Computed values

Cu5Ag(0 1 0) surface (Amm2, No. 38), d_slab = 3.9 Å; DFT-PBEsol; vacuum work function 4.53 eV
AlGaZn2Ca, film, in (100) orientation,, ~10 Å thick ({100} of the parent tetragonal lattice), outermost Al replaced by Sn; DFT-HSE06; computed E_g 0.00 eV
Sn2ZnMg3O8 (Imm2, No. 44), neutral zinc-on-tin antisite defect (Zn_{Sn}), cell size N_atoms = 28; DFT-r2SCAN; avg. 1NN radial relaxation around the defect (+ outward, − inward) -0.014 Å; greatest distance moved by any host atom 0.054 Å
Al3Ga2InSb6 (R3, No. 146); DFT-PBEsol; heat of formation -0.09 eV per atom
Nb3Sr4LiO12 (Im-3m, No. 229); mBEEF; V/N 13.1 Å³/atom
Cu3YMg3(0001) surface (P6_3/m, No. 176), d_slab = 8.7 Å; DFT-PBEsol; surface formation energy 1.06 J/m2
KBaHgSb (F-43m); SevenNet-l3i5 (machine-learned potential); V/N 38.2 Å³/atom
CoMn3V2Si2 (R3m, No. 160); DFT-HSE06 (remark: doubtful); computed smallest direct gap 1.029 eV
AlAg7(1 0 0) surface (I4/mmm, No. 139), d_slab = 10.1 Å; DFT-HSE06 (remark: doubtful); density of states N(E) averaged over approximately E_F ± 0.2 eV 0.304 states/eV per atom
HfZrZn4 (Immm), (100) surface, 8.5 Å film; DFT-HSE06; computed E_g 0.00 eV
CoMnNbHf (F-43m, No. 216), neutral missing hafnium atom (v_{Hf}), 32 atoms per supercell, pure elements as reference; MACE-MPA-0 (machine-learned potential); defect formation enthalpy ΔH_f 3.22 eV
NbTi(1 1 0) surface (P4/mmm, No. 123), d_slab = 14.5 Å; DFT-r2SCAN; average nearest-neighbor distance ⟨d_NN⟩ 2.779 Å; film thickness t from the outermost nuclear positions 12.26 Å; minimum atomic pair distance r_min 2.724 Å
Ag3Au7 (P-1, No. 2), neutral silver-on-gold antisite defect (Ag_{Au}) (site 1 of 4), Ag-rich environment, 30 atoms per supercell; DFT-HSE06 (remark: doubtful: it includes the strain energy of another functional's geometry); defect formation enthalpy ΔH_f -0.12 eV
TiHf2S4Se2 (C2/m, No. 12), nanosheet, 2L; DFT (LDA); computed smallest direct gap 0.263 eV
FeCoNi3 (R3m); PET-OMat-S (machine-learned potential); lowest q = 0 optical phonon frequency ν_opt (minus sign if imaginary) 87.69 cm^-1
InZnY2(1 1 0) surface (P4/mmm, No. 123), d_slab = 5.1 Å; DFT-r2SCAN (remark: doubtful); density of states N(E) averaged over approximately E_F ± 0.2 eV 1.138 states/eV per atom
hexagonal uranium sesquinitride, phosphorus-on-nitrogen substitution (P_{N}) (4-fold site), sublattice concentration 1/18; DFT-r2SCAN; density of states N(E) averaged over approximately E_F ± 0.4 eV 0.650 states/eV per atom; DOS spin polarization near E_F 97.74 %; cell spin magnetic moment 18 μ_B; maximum atom-resolved spin moment 1.363 μ_B
Bi2ZnF12, oxygen-on-fluorine substitution (O_{F}) (site 2 of 6) in a sheet, 8.33% O doping; DFT-HSE06; doped-site bond distance d_avg, averaged over the 2 nearest neighbours 2.104 Å
AgCu3Al3 (R3m); DFT-PBEsol; V/N 14.1 Å³/atom
Al3MnBa (Pm-3m, No. 221), calcium-on-barium substitution (Ca_{Ba}), sublattice concentration 1/8; DFT-HSE06 (remark: doubtful: it includes the strain energy of another functional's geometry); energy of substitution -0.01 eV
La3Sb2S (P-3m1, No. 164), neutral sulfur-on-antimony antisite defect (S_{Sb}), 24 atoms per supercell, pure elements as reference; DFT-r2SCAN; defect formation enthalpy ΔH_f -1.54 eV
AlPd2Ni4Ti5 (Imm2, No. 44); PET-OMat-S (machine-learned potential); heat of formation -0.47 eV per atom
W9V2Nb (Immm, No. 71); r2SCAN+SOC; computed E_g 0.00 eV
Pt2Fe3, film, in (001) orientation,, thickness ≈ 9 Å, indexed as {100} in the underlying cubic cell; PBEsol+DMFT; max. long-lived d moment (PM state) 2.844 μ_B; largest instantaneous d-shell moment m_inst 2.958 μ_B
ZnCdMg6S8 (P4/mmm, No. 123), neutral missing magnesium atom (v_{Mg}) (site 2 of 3), cell size N_atoms = 32; r2SCAN+D4 (remark: doubtful: the moment doesn't fit the electron count, so bands are partly filled on this k-mesh); cell spin magnetic moment 1.629 μ_B; maximum atom-resolved spin moment 0.169 μ_B
AgCo4NbTi2 (P2/m, No. 10); DFT-r2SCAN (remark: doubtful); computed E_g 0.00 eV
Mg3Zn5S5Se3 (Pm), Cu substituting for Zn (site 4 of 5), 1 in 10; DFT-HSE06 (remark: doubtful: a missing or small moment may come from starting with too little spin, or none); computed widest DOS gap near the Fermi level E_F 2.480 eV; computed electronic gap between occupied and empty levels 0.000 eV; cell spin magnetic moment 0.000 μ_B; maximum atom-resolved spin moment 0.000 μ_B
Sn4PdRhCa2 (Amm2, No. 38), neutral rhodium-on-tin antisite defect (Rh_{Sn}) (next to 5 Ca, 2 Pd, 1 Rh and 4 Sn), 32 atoms per supercell, pure elements as reference; r2SCAN+SOC (remark: doubtful: it includes the strain energy of another functional's geometry); defect formation enthalpy ΔH_f 0.71 eV
ZnNiBa2 (R3m, No. 160); r2SCAN-L; density of states N(E) averaged over approximately E_F ± 0.2 eV 0.856 states/eV per atom; average band velocity magnitude at E_F 2.854 10⁵ m/s
BiCoZr3 (P2_1/m, No. 11); DFT-r2SCAN; heat of formation -0.35 eV per atom
WTi6O12(10-11) surface (R-3, No. 148), d_slab = 11.3 Å; HSE12; magnetization M 0.11 μ_B/atom
BiMgBaF(1 0 0) surface (P4/nmm, No. 129), d_slab = 11.6 Å; DFT-HSE06; surface formation energy 0.58 J/m2